DFT results

Compound  Space group  Theory  Calculated minimum direct band gap (G0W0+SOC) [eV]  Calculated G0W0+SOC direct–fundamental gap difference [eV]
Sb3AsS6  Pmc21  G0W0 from r²SCAN (with r²SCAN's spin-orbit coupling added)  1.51  0.03
YSc(PO4)2  I-4m2  G0W0 from r²SCAN (with r²SCAN's spin-orbit coupling added)  7.92  0.20
common salt (NaCl)  -  G0W0 from r²SCAN  8.62  0.00
CsC2NS2O4F6  C2/c  G0W0 from r²SCAN (with r²SCAN's spin-orbit coupling added)  10.09  0.00
RbScO2  R-3m  G0W0 from r²SCAN (with r²SCAN's spin-orbit coupling added)  6.19  0.42
YBiO4  P2/c  G0W0 from r²SCAN (with r²SCAN's spin-orbit coupling added)  2.34  0.06
BaLa2Se4  I-42d  G0W0 from r²SCAN (with r²SCAN's spin-orbit coupling added)  3.01  0.00
AgCdAlTe3  Cc  G0W0 from r²SCAN (with r²SCAN's spin-orbit coupling added)  1.76  0.00
SiAsS  Pnna  G0W0 from r²SCAN (with r²SCAN's spin-orbit coupling added)  3.55  0.21
MgTe  F-43m  G0W0 from r²SCAN (with r²SCAN's spin-orbit coupling added)  3.93  0.00
RuAsSe  P21/c  G0W0 from r²SCAN (with r²SCAN's spin-orbit coupling added)  1.28  0.31
Na5InCl8  Cmmm  G0W0 from r²SCAN (with r²SCAN's spin-orbit coupling added)  7.25  0.10
sodium yttrium oxide (NaYO2)  R-3m  G0W0 from r²SCAN (with r²SCAN's spin-orbit coupling added)  6.88  0.00
Ba11Cd6Sb12  C2/m  G0W0 from r²SCAN (with r²SCAN's spin-orbit coupling added)  0.68  0.00
Sr2YSbO6  P21/c  G0W0 from r²SCAN (with r²SCAN's spin-orbit coupling added)  6.56  0.06
ZnC5PO3NH6Cl2  P21/c  G0W0 from r²SCAN (with r²SCAN's spin-orbit coupling added)  6.34  0.06
AgAlSnTe4  I-4  G0W0 from r²SCAN (with r²SCAN's spin-orbit coupling added)  1.51  0.21
BaLa2O4  Fd-3m  G0W0 from r²SCAN (with r²SCAN's spin-orbit coupling added)  5.21  0.00